Simulation summary

Crystal & Space group & Case & Theory & Result \\
\hline
AgAu$_{2}$Sn & P$\bar{6}$m2 & (0001) plane strained biaxially by -2% & DFT (LDA) & average DOS within approximately ±0.2 eV of the Fermi level 0.424 states/eV per atom; mean in-plane stress (negative in compression) -1.303 GPa \\
C$_{3}$Nb$_{4}$Ta$_{2}$ & C2/m & C2/m ordering, 44% unlike pairs & WC & average DOS within approximately ±0.2 eV of the Fermi level 0.332 states/eV per atom \\